{"formula": "hydroxylated (001) surface of monoclinic HfO2 with 7.6 bridging OH groups per nm²", "case": "F atom (bonded to Hf of the surface) of reacted HF (split into F (on Hf) and H (on O)), surface coverage 0.95 nm⁻²", "xc": "PBEsol ΔSCF on r2SCAN+rVV10 geometries", "remark": "not checked against measurements; other products may be lower", "F 1s XPS chemical shift referenced to the F atom bonded to H in the free HF molecule [eV]": -5.26}
{"formula": "uncoated ZrN(100) substrate", "case": "ordered monolayer of the thiol C10H5F17S (R-SH → RS* + ½ H2, R = 1H,1H,2H,2H-perfluorodecyl), 2.73 molecules per square nanometre, with 2 in the computational cell", "xc": "BEEF-vdW on rev-vdW-DF2 geometries", "remark": "not checked against measurements", "energy change per molecule on reaction of the gas with the uncoated surface (negative if energy is released) [eV]": -2.53, "Φ_bare [eV]": 2.71}